Simulation summary

compound & symmetry & system & theory & remark & formation energy [eV per atom] \\
\hline
CsRb$_{3}$KNaAs$_{2}$ & P3m1, trigonal & - & DFT-HSE06 & - & -0.3 \\
LaNdNi$_{4}$Ge$_{2}$Sb$_{2}$ & Imma, orthorhombic & - & SevenNet-l3i5 (machine-learned potential) & - & -0.7 \\
Cr$_{2}$GaC & R3m, rhombohedral & - & OFR2 & doubtful: it includes the strain energy of another functional's geometry & -0.1 \\
Fe$_{2}$Bi$_{3}$SbF$_{16}$ & Cm, monoclinic & - & DFT-HSE06 & - & -2.5 \\
ordered LaP$_{0.5}$As$_{0.5}$ & P4/mmm, tetragonal & - & DFT-PBEsol & - & -1.5 \\
Mg3ZnSe4 & I-42m & - & PET-OMat-S (machine-learned potential) & - & -1.1 \\
Zn$_{2}$Sn$_{2}$PSb$_{3}$ & C2, monoclinic & - & DFT-HSE06 & doubtful: it includes the strain energy of another functional's geometry & -0.1 \\
YSc2CuAl3Ge2 & Amm2 & - & vdW-DF & doubtful: it includes the strain energy of another functional's geometry & -0.6 \\
Pb$_{2}$Ti$_{4}$O$_{9}$F$_{2}$ & C2/m, monoclinic & - & SevenNet-0 (machine-learned potential) & - & -2.8 \\
Ti$_{2}$Co$_{3}$NiSi$_{4}$ & C222, orthorhombic & - & DFT-PBEsol & - & -0.7 \\
HfSn2S6 & C2/m & - & DFT-r2SCAN & doubtful: it includes the strain energy of another functional's geometry & -0.9 \\
V3Nb2Cr2 & C2/m & - & mBEEF & doubtful: it includes the strain energy of another functional's geometry & 0.1 \\
Ca3Ag2F8 & P2/m & - & DFT-r2SCAN & - & -3.2 \\
Hf$_{2}$TiNi & P4/mmm, tetragonal & - & r2SCAN+rVV10 & - & -0.2 \\
Pd$_{6}$CoAl$_{2}$ & Fmmm, orthorhombic & - & PET-OMat-S (machine-learned potential) & - & -0.5 \\
Hf$_{3}$Zr$_{2}$S$_{8}$Te$_{2}$ & Cm, monoclinic & atomically thin sheet, 1 layer & PET-MAD-S 1.6 (machine-learned potential) & doubtful: it includes the strain energy of another functional's geometry & -1.7 \\
ordered AlP$_{0.5}$As$_{0.5}$ & I$\bar{4}$2d, tetragonal & - & DFT-r2SCAN & - & -0.7 \\
Zn$_{4}$Se$_{5}$O$_{3}$ & P$\bar{4}$3m, cubic & - & DFT (LDA) & - & 0.0 \\
Rb$_{2}$SnZn$_{2}$Te$_{4}$ & C2/m, monoclinic & - & DFT-r2SCAN & - & -0.8 \\
pyrite-type GeN$_{2}$ & - & - & DFT-r2SCAN & - & 0.2 \\
Pb2TiRuO6 & Pm & - & DFT-r2SCAN & doubtful: it includes the strain energy of another functional's geometry & -1.7 \\
In$_{6}$AsSb$_{5}$ & Amm2, orthorhombic & - & DFT-PBEsol & - & 0.0 \\
Hf$_{4}$Zr$_{4}$Ir$_{4}$CoNi$_{3}$ & P$\bar{4}$3m, cubic & - & DFT-HSE06 & - & -0.7 \\
BaInAgSSe$_{2}$ & Cmcm, orthorhombic & - & optB88-vdW & doubtful: it includes the strain energy of another functional's geometry & -1.0 \\
Fe6AlIn3Si6 & P1 & - & DFT-r2SCAN & - & 0.0 \\
ScCuOS & P4/nmm, tetragonal & - & DFT-r2SCAN & - & -2.1 \\
Ti$_{2}$Ta$_{2}$NbRu$_{5}$ & P4/mmm, tetragonal & - & MACE-MPA-0 (machine-learned potential) & - & -0.5 \\
TiNbO$_{4}$ & I4$_{1}$md, tetragonal & - & DFT-PBEsol & - & -2.9 \\
NbMoAs4 & P2/m & - & rSCAN & doubtful: it includes the strain energy of another functional's geometry & -0.4 \\
Y$_{2}$ScTi$_{3}$Pt$_{3}$ & Amm2, orthorhombic & - & rVV10+SOC & - & -0.8 \\
SrGe$_{2}$ & Pnma, orthorhombic & - & TM & doubtful: it includes the strain energy of another functional's geometry & -0.5 \\
Hf$_{6}$GaSb$_{2}$ & P$\bar{6}$2m, hexagonal & - & r2SCAN-L & doubtful: it includes the strain energy of another functional's geometry & -0.5 \\